amorphous In-Ga-Zn oxide (In:Ga:Zn = 2:1:1), In atom (bonded to 4 O; 3.02 Å from the defect) at interstitial H (charge +1; as a hydroxyl; nearest metals Zn at 2.6 Å, In at 2.7 Å, In at 3.0 Å, In at 3.0 Å and In at 3.0 Å) / DFT-r2SCAN (remark: not checked against measurements; a learned potential made the glass; includes a lasting rearrangement of the glass; without the cell's charged background, about 0.2 eV higher per unit of positive charge; with the core hole its sign may differ) / initial-state In 1s binding-energy shift (relative to its element's mean in the defect-free film) 0.43 eV / initial-state In 1s binding-energy shift (relative to the same atom without the defect) -0.02 eV
a-InGaO (In:Ga = 3:1), In atom (bonded to 5 O; to 6 O without the defect; 2.47 Å from the defect) at an O vacancy holding two H (charge +2; as one H on metal and a hydroxyl; the missing O was bonded to 4 In; nearest metals In at 2.2 Å, In at 2.2 Å, In at 2.2 Å, In at 2.7 Å and In at 3.8 Å) / DFT-r2SCAN (remark: not checked against measurements; a learned potential made the glass; without the cell's charged background, about 0.2 eV higher per unit of positive charge; with the core hole its sign may differ) / initial-state In 1s binding-energy shift (relative to its element's mean in the defect-free film) 0.30 eV / initial-state In 1s binding-energy shift (relative to the same atom without the defect) 0.37 eV
amorphous In-Zn oxide (In:Zn = 5:1), In atom (bonded to 6 O; 2.69 Å from the defect) at interstitial H (charge +1; as a hydroxyl; nearest metals In at 2.7 Å, Zn at 2.7 Å, In at 2.8 Å, In at 2.9 Å and In at 3.2 Å) / DFT-r2SCAN (remark: not checked against measurements; a learned potential made the glass; includes a lasting rearrangement of the glass; without the cell's charged background, about 0.2 eV higher per unit of positive charge; with the core hole its sign may differ) / initial-state In 1s binding-energy shift (relative to its element's mean in the defect-free film) -0.41 eV / initial-state In 1s binding-energy shift (relative to the same atom without the defect) -0.01 eV
amorphous 3:2:1 indium-gallium-zinc oxide, In atom (bonded to 5 O; 2.78 Å from the defect) at interstitial H (charge -1; as H on metal; nearest metals Ga at 1.6 Å, In at 2.3 Å, Zn at 2.7 Å, In at 2.8 Å and In at 3.3 Å) / DFT-r2SCAN (remark: not checked against measurements; a learned potential made the glass; usually not the lowest form at this charge; without the cell's charged background, about 0.2 eV higher per unit of positive charge; with the core hole its sign may differ) / initial-state In 1s binding-energy shift (relative to its element's mean in the defect-free film) -0.06 eV / initial-state In 1s binding-energy shift (relative to the same atom without the defect) -0.01 eV
amorphous 5:1:6 indium-gallium-zinc oxide, In atom (bonded to 5 O; 2.56 Å from the defect) at interstitial H (charge +1; as a hydroxyl; nearest metals In at 2.5 Å, In at 2.6 Å, In at 2.7 Å, Ga at 2.7 Å and Zn at 3.0 Å) / DFT-r2SCAN (remark: not checked against measurements; a learned potential made the glass; without the cell's charged background, about 0.2 eV higher per unit of positive charge; with the core hole its sign may differ) / initial-state In 1s binding-energy shift (relative to its element's mean in the defect-free film) -0.09 eV / initial-state In 1s binding-energy shift (relative to the same atom without the defect) 0.27 eV
amorphous In-Ga-Zn oxide (In:Ga:Zn = 4:1:1), In atom (bonded to 5 O and 1 H; to 6 O without the defect; 2.06 Å from the defect) at an O vacancy holding two H (charge +2; as one H on metal and a hydroxyl; the missing O was bonded to 3 In and 1 Zn; nearest metals In at 2.1 Å, In at 2.3 Å, Zn at 2.3 Å, In at 2.6 Å and Ga at 3.3 Å) / DFT-r2SCAN (remark: not checked against measurements; a learned potential made the glass; without the cell's charged background, about 0.2 eV higher per unit of positive charge; with the core hole its sign may differ) / initial-state In 1s binding-energy shift (relative to its element's mean in the defect-free film) 0.20 eV / initial-state In 1s binding-energy shift (relative to the same atom without the defect) 0.65 eV
a-InZnO (In:Zn = 1:1), In atom (bonded to 6 O; 2.93 Å from the defect) at interstitial H (charge -1; as H on metal; nearest metals Zn at 1.6 Å, Zn at 1.6 Å, In at 2.9 Å, In at 2.9 Å and In at 3.2 Å) / DFT-r2SCAN (remark: not checked against measurements; a learned potential made the glass; usually not the lowest form at this charge; includes a lasting rearrangement of the glass; without the cell's charged background, about 0.2 eV higher per unit of positive charge; with the core hole its sign may differ) / initial-state In 1s binding-energy shift (relative to its element's mean in the defect-free film) 0.06 eV / initial-state In 1s binding-energy shift (relative to the same atom without the defect) 0.08 eV
amorphous 2:1:3 indium-gallium-zinc oxide, In atom (bonded to 6 O; 3.15 Å from the defect) (the lower in shift of 2 such) at interstitial H (charge -1; as a hydroxyl; nearest metals Zn at 2.5 Å, In at 2.7 Å, Zn at 2.7 Å, Zn at 2.8 Å and In at 3.1 Å) / DFT-r2SCAN (remark: not checked against measurements; a learned potential made the glass; metals trap two of the electrons, and in HSE06 such forms are almost never as stable as charge +1; includes a lasting rearrangement of the glass; without the cell's charged background, about 0.2 eV higher per unit of positive charge; with the core hole its sign may differ) / initial-state In 1s binding-energy shift (relative to its element's mean in the defect-free film) -0.53 eV / initial-state In 1s binding-energy shift (relative to the same atom without the defect) -0.16 eV
amorphous 3:1:2 indium-gallium-zinc oxide, In atom (with a share of the trapped electrons; neighbours O at 2.18, 2.25, 2.26, 2.36 and 2.43 Å; nearest metal Zn at 2.84 Å; 1.83 Å from the defect) at an O vacancy (charge 0; the missing O was bonded to 1 In and 2 Zn; nearest metals Zn at 1.7 Å, Zn at 1.8 Å, In at 1.8 Å, In at 3.2 Å and Ga at 3.5 Å) / DFT-r2SCAN (remark: not checked against measurements; a learned potential made the glass; with the core hole its sign may differ) / initial-state In 1s binding-energy shift (relative to its element's mean in the defect-free film) 0.54 eV / initial-state In 1s binding-energy shift (relative to the same atom without the defect) 0.63 eV
amorphous 2:3:1 indium-gallium-zinc oxide, In atom (bonded to 5 O; to 4 O without the defect; 2.59 Å from the defect) at interstitial H (charge +1; as a hydroxyl; nearest metals Ga at 2.3 Å, Zn at 2.5 Å, In at 2.6 Å, Ga at 3.0 Å and In at 3.2 Å) / DFT-r2SCAN (remark: not checked against measurements; a learned potential made the glass; without the cell's charged background, about 0.2 eV higher per unit of positive charge; with the core hole its sign may differ) / initial-state In 1s binding-energy shift (relative to its element's mean in the defect-free film) 0.36 eV / initial-state In 1s binding-energy shift (relative to the same atom without the defect) 0.07 eV
amorphous 10:1:1 indium-gallium-zinc oxide, In atom (bonded to 5 O; 3.78 Å from the defect) at an O vacancy (charge +2; the missing O was bonded to 4 In; nearest metals In at 2.2 Å, In at 2.4 Å, In at 2.7 Å, In at 2.8 Å and In at 3.5 Å) / DFT-r2SCAN (remark: not checked against measurements; a learned potential made the glass; without the cell's charged background, about 0.2 eV higher per unit of positive charge; with the core hole its sign may differ) / initial-state In 1s binding-energy shift (relative to its element's mean in the defect-free film) -0.04 eV / initial-state In 1s binding-energy shift (relative to the same atom without the defect) -0.01 eV
a-InGaO (In:Ga = 1:1), In atom (bonded to 6 O; 2.48 Å from the defect) at an O vacancy (charge +2; the missing O was bonded to 3 In and 1 Ga; nearest metals In at 2.0 Å, In at 2.1 Å, Ga at 2.3 Å, In at 2.5 Å and Ga at 3.3 Å) / DFT-r2SCAN (remark: not checked against measurements; a learned potential made the glass; without the cell's charged background, about 0.2 eV higher per unit of positive charge; with the core hole its sign may differ) / initial-state In 1s binding-energy shift (relative to its element's mean in the defect-free film) 0.00 eV / initial-state In 1s binding-energy shift (relative to the same atom without the defect) 0.53 eV
a-InGaO (In:Ga = 2:1), In atom (bonded to 5 O; 3.05 Å from the defect) at an O vacancy holding one H (charge +1; as H on metal; the missing O was bonded to 2 In and 1 Ga; nearest metals Ga at 1.9 Å, In at 2.1 Å, In at 2.4 Å, Ga at 3.0 Å and In at 3.1 Å) / DFT-r2SCAN (remark: not checked against measurements; a learned potential made the glass; without the cell's charged background, about 0.2 eV higher per unit of positive charge; with the core hole its sign may differ) / initial-state In 1s binding-energy shift (relative to its element's mean in the defect-free film) 0.24 eV / initial-state In 1s binding-energy shift (relative to the same atom without the defect) 0.20 eV
a-InZnO (In:Zn = 2:1), In atom (bonded to 6 O; 2.44 Å from the defect) at interstitial H (charge -1; as a hydroxyl; nearest metals In at 2.4 Å, In at 2.5 Å, In at 2.6 Å, Zn at 2.6 Å and In at 2.9 Å) / DFT-r2SCAN (remark: not checked against measurements; a learned potential made the glass; the structure isn't a minimum in HSE06; it may ionize in a larger cell; metals trap two of the electrons, and in HSE06 such forms are almost never as stable as charge +1; includes a lasting rearrangement of the glass; without the cell's charged background, about 0.2 eV higher per unit of positive charge; with the core hole its sign may differ) / initial-state In 1s binding-energy shift (relative to its element's mean in the defect-free film) 0.25 eV / initial-state In 1s binding-energy shift (relative to the same atom without the defect) 0.11 eV
a-In2O3, In atom (bonded to 5 O; to 6 O without the defect; 2.24 Å from the defect) at an O vacancy (charge +2; the missing O was bonded to 4 In; nearest metals In at 2.2 Å, In at 2.6 Å, In at 2.7 Å, In at 2.8 Å and In at 3.6 Å) / DFT-r2SCAN (remark: not checked against measurements; a learned potential made the glass; includes a lasting rearrangement of the glass; without the cell's charged background, about 0.2 eV higher per unit of positive charge; with the core hole its sign may differ) / initial-state In 1s binding-energy shift (relative to its element's mean in the defect-free film) 0.14 eV / initial-state In 1s binding-energy shift (relative to the same atom without the defect) 0.35 eV
amorphous InGaZnO4 of low density (5.24 g/cm³), In atom (bonded to 6 O; 3.39 Å from the defect) at an O vacancy with one H 2.1 Å away (charge -1; as H on metal; the missing O was bonded to 2 Ga and 1 Zn; the metals nearest to the vacant site are Ga at 1.4 Å, Ga at 1.4 Å, Zn at 1.9 Å, Ga at 3.8 Å and In at 3.8 Å) / DFT-r2SCAN (remark: not checked against measurements; a learned potential made the glass; metals trap two of the electrons, and in HSE06 such forms are almost never as stable as charge +1; without the cell's charged background, about 0.2 eV higher per unit of positive charge; with the core hole its sign may differ) / initial-state In 1s binding-energy shift (relative to its element's mean in the defect-free film) -0.35 eV / initial-state In 1s binding-energy shift (relative to the same atom without the defect) 0.04 eV